Calculated properties

[PET-OMat-S (machine-learned potential)] hexagonal Co6 Mo1 W1 (No. 187) (remark: without LO-TO splitting): highest zone-center phonon = 292 cm-1
[GGA-PBEsol] tetragonal Hf1 O2 Pb1 S1 (No. 123), 6 GPa (remark: without LO-TO splitting): highest zone-center phonon = 507 cm-1
[r²SCAN] Mg2SnSiN4 (I-4) (remark: without LO-TO splitting): highest zone-center phonon = 787 cm-1
[DFT-LDA] Zn2AsBr (R3m), +2.25% uniaxial strain along [11-20], other dimensions held (remark: without LO-TO splitting): highest zone-center phonon = 270 cm-1
[MACE-MPA-0 (machine-learned potential)] Nb1 Re1 S4, nanosheet (remark: without LO-TO splitting): highest zone-center phonon = 365 cm-1
[Stillinger-Weber (force field)] Cd2SSe (P-4m2), +1.5% biaxial strain in the (001) plane (remark: without LO-TO splitting): highest zone-center phonon = 366 cm-1
[PBE+D3(BJ)] trigonal Mo1 S3 Se1 W1 (No. 156) (remark: without LO-TO splitting): highest zone-center phonon = 443 cm-1
[GGA-PBE] MgZnO2 (R-3m) (remark: without LO-TO splitting): highest zone-center phonon = 521 cm-1